Formula	Space group	System	Functional	Computed band-gap energy [eV]
BrCN	Pmmn	at a pressure of 8 GPa	r2SCAN+D3(BJ)	4.17
CdI2-type S2Si	P-3m1	uniaxial [11-20] strain of +0.75%	r2SCAN+D3(BJ)	1.66